First-principles data

r²SCAN run on intermetallic Ta2VAl9 (No. 69) finished: calculated electronic band gap = 0.0 eV